formula	symmetry	theory	theoretical least direct gap [eV]
Co1 H6 Mg1 Na1	No. 216	HSE	3.78